Calculated properties

crystal & theory & remark & result \\
\hline
P-3m1 MgO2H2(0001) on Fm-3m Li2O(111) & r2SCAN+rVV10 & - & work of separation per unit area 0.799 J/m^2; minimum distance across the interface d_min 1.65 angstrom; potential step due to the interface dipole -0.668 eV \\
Ti(0001)/AlN(10-10) stack & r2SCAN+rVV10 & this method failed a lab check: work of separation & work of separation per unit area 3.10 J/m^2 \\
Pd(100)/AlSb(100) stack & r2SCAN+rVV10 & this method failed a lab check: work of separation & work of separation per unit area 3.64 J/m^2 \\
PtCoO₂(01-12)/Ti₃InN(100) stack, coincidence cell 3 & r2SCAN+rVV10 & - & work of separation per unit area 3.61 J/m^2; minimum distance across the interface d_min 1.92 angstrom; work function difference (PtCoO₂ minus Ti₃InN) 1.39 eV \\